First-principles data

Crystal & Space group & System & Method & Remark & Result \\
\hline
Pca2₁ ZrO$_{2}$ with Mg on 3.12% and Mo on 3.12% of the cation sites & - & zero stress, one Zr$_{30}$MgMoO$_{64}$ SQS supercell, best unconstrained minimum-energy path found for switching 32 f.u. & DFT (LDA) & not checked against measurements & transition-state energy for polarization switching, relative to the initial polar state 22.5 meV per formula unit \\
amorphous SiO$_{2}$ with a surface F coverage of 4.1 nm⁻² & - & etch step (*O)2SiF2 + H2O(g) → (*O)SiF2(OH) + *OH (H2O breaking the Si-O back bond; once the site has reacted with 1 HF), reacting Si: initial d(Si-F) = 1.56, 1.57 Å, d(Si-O) = 1.60, 1.60 Å, 1.60 Å bond broken, 1.45 nm² supercell & r2SCAN+rVV10 & this method missed its lab check on barriers; one patch of a glass that a learned potential made; one site of one small amorphous model; the surface is metastable, as it has a lower form & barrier height ΔE‡ above the adsorbed pre-reaction complex 1.14 eV; E(TS) − E(separated reactants) 0.64 eV; reverse barrier 1.07 eV \\
bilayer of GaSe-type GaInS2 (S-Ga-In-S from the bottom) on GaSe in AbbA BccB stacking & - & stacking sequence read from the bottom up, capital letters denote anions, lattice-matched by strain & optB86b-vdW & not checked against measurements & valence band edge referenced to the upper vacuum level -6.177 eV; CBM vs. vacuum (top surface) -4.867 eV \\
ferroelectric orthorhombic hafnium(IV) oxide & - & substitutional scandium impurity at the hafnium site paired with a missing oxygen atom, charge +2, spin 1/2, on the O site with 3 Hf at a mean 2.10 Å, about C1 symmetry, nucleus: O with 2 Hf at 2.06 to 2.18 Å and 1 Sc at 2.09 Å, 2.73 Å from the atom with the most spin & DD-PBE0 on HSE06 geometries & the electron may be partly the host's own & isotropic ¹⁷O hyperfine constant A$_{iso}$ -3.70 MHz; anisotropic ¹⁷O hyperfine coupling constant b (A∥ = a + 2b) -4.36 MHz; site spin magnetisation (Voronoi-cell integration) 0.023 electrons \\
hexagonal La2O3 & P-3m1 & N on O's site, charge +4, at a 4-fold site of O, C1 but nearly Cs symmetry & DFT-r2SCAN & - & average N–O bond length over 2 bonds to the defect N 1.367 Å; net spin magnetic moment 1 Bohr magnetons \\
reaction WOCl$_{4}$(g) + 2 H$_{2}$O(g) → W(cr) + 3/2 O$_{2}$(g) + 4 HCl(g) & - & - & r2SCAN+rVV10//rev-vdW-DF2 & this method missed its lab check, putting depositions too far uphill & electronic contribution to the reaction energy 8.66 eV; ΔG$_{rxn}$ (200 °C, each gas at 1 bar) 6.71 eV; ΔG$_{rxn}$ (300 °C, each gas at 1 bar) 6.38 eV; ΔG$_{rxn}$ (400 °C, each gas at 1 bar) 6.05 eV \\
amorphous In-Ga-Zn oxide (In:Ga:Zn = 1:1:4) & - & Zn atom (bonded to 5 O; to 4 O without the defect; 2.43 Å from the defect) at interstitial H (charge +1; as a hydroxyl; nearest metals Zn at 2.4 Å, Zn at 2.4 Å, Zn at 2.5 Å, Zn at 2.7 Å and In at 2.7 Å) & DFT-r2SCAN & not checked against measurements; a learned potential made the glass; without the cell's charged background, about 0.2 eV higher per unit of positive charge; with the core hole its sign may differ & initial-state zinc 1s core-electron binding energy minus its mean value in the film without defects 0.12 eV; Zn 1s binding energy shift in the initial-state approximation, relative to the same atom without the defect 0.11 eV \\
ordered GeSe$_{0.25}$S$_{0.75}$ & P$\bar{1}$, triclinic & chromium interstitial, chemically ordered alloy & r2SCAN+rVV10 & a lower state may be missing & number of singly occupied orbitals in the +3 charge state 3; number of singly occupied orbitals in the +2 charge state 4; number of singly occupied orbitals in the +1 charge state 5; number of singly occupied orbitals in the 0 charge state 4; number of singly occupied orbitals in the -1 charge state 3; Cr site-projected magnetic moment inside the PAW augmentation sphere, defect charge +3 2.76 Bohr magnetons \\
Si(110)/SiO$_{2}$/HfO$_{2}$ system & - & Si dangling bond (backed by three Si, a centre of the Pb family) near the interface, in the silicon layer, 0.6 Å away from interface 4 with SiO$_{2}$, bottom (110) face & DFT-HSE06 & one site in one model; this method failed its lab check & thermodynamic transition level ε(+1/0) relative to the Si valence band maximum 0.00 eV; thermodynamic transition level ε(0/-1) relative to the Si valence band maximum 0.89 eV \\
complex of one oxygen vacancy and 2 hydrogen atoms near the a-SiO$_{2}$/a-InGaZnO$_{4}$ interface & - & in the amorphous InGaZnO$_{4}$, 0.7 Å away from interface 2 & DFT-r2SCAN & one site in one model; the passivant doesn't stay bonded at the defect; this method missed its lab check & harmonic O–H stretching wavenumber in charge state +4 3052 cm^-1; anharmonic ν̃(O–H) stretch, charge state +4 2644 cm^-1; harmonic O-D stretch wavenumber at charge state +4 2222 cm^-1; anharmonic O-deuterium stretching vibrational frequency in the +4 charge state 2012 cm^-1 \\
cubic Sc2O3 & Ia-3 & N on O's site next to a vacancy of Sc, in its lowest form at each charge & DFT-r2SCAN & its two charges lie on unlike sites or axes; not checked against measurements & (+4/+2) charge transition level above the VBM 0.24 eV; shift per unit pressure of the (+4/+2) defect level measured from the valence band edge, E$_{T}$ − E$_{V}$ -23 meV/GPa; d[E$_{C}$ − ε(+4/+2)]/dP 31 meV/GPa \\
wurtzite AlN(0001) thin-film capacitor with its top and bottom Cr(001) electrodes shorted together & - & single-domain film of 8 cation layers, sharp interfaces, bcc Cr electrodes strained to the film lattice & r2SCAN+rVV10 & this method missed its lab check; sensitive to spin; includes any change in the interface's bonding & ferroelectric modulation of the electron barrier height (polarisation away from minus towards the electrode) -0.01 eV; screening length λ$_{eff}$ 0.000 Å \\
aqueous [Ce(SO3)(H2O)7]⁺ & - & capped square antiprismatic, doublet, ligand bound by 2 O; ligand, in any protonation state: sulfite & ωB97M-V/SMD//B3LYP-D4 with no outer waters & - & energy of the highest occupied molecular orbital -8.794 eV; LUMO level (possibly a diffuse orbital) 0.342 eV; solvation free energy (continuum model) -492.3 kJ/mol; μ (center-of-mass origin) 20.22 D \\
freestanding (001)-oriented film of θ-phase Al$_{2}$O$_{3}$ (C2/m, 6 cation layers thick) & - & -2% biaxially strained bare slab, indexed to a 11.8 × 2.9 × 5.6 Å cell & r2SCAN+rVV10 & this method missed its lab check & (d_1,2 − d$_{bulk}$)/d$_{bulk}$ for cation planes numbered from the surface (mean over both sides of the slab) 1.9 %; (d_2,3 − d$_{bulk}$)/d$_{bulk}$ for cation planes numbered from the surface (mean over both sides of the slab) 1.5 %; (d_3,4 − d$_{bulk}$)/d$_{bulk}$ for cation planes numbered from the surface (mean over both sides of the slab) -0.3 % \\
regular Si-Si bond with added OH near the interface of SiO2 on Si0.75Ge0.25(001) strained to Si & - & located in Si$_{0.75}$Ge$_{0.25}$, interface 1 at a distance of 1.6 Å & HISS & one site in one model; shallow levels aren't counted; a lower structure may be missing; its depth differs with its charge & equilibrium charge state with E$_{F}$ = E$_{VBM}$ of Si$_{0.75}$Ge$_{0.25}$ 1 e; favored charge state under n-type-limit conditions, E$_{F}$ = E$_{C}$ of Si$_{0.75}$Ge$_{0.25}$ -1 e \\
first-order saddle point on the gas-phase ligand-exchange pathway from BBr$_{3}$ + Al(CH$_{3}$)$_{2}$Cl to BBr$_{2}$Cl + Al(CH$_{3}$)$_{2}$Br & - & reaction step 1 of 2 on the singlet potential energy surface & ωB97X-D3(BJ) & - & magnitude of the imaginary wavenumber 131 cm^-1; sum of Hirshfeld atomic charges Σq over the fragment from reactant 1 0.12 e \\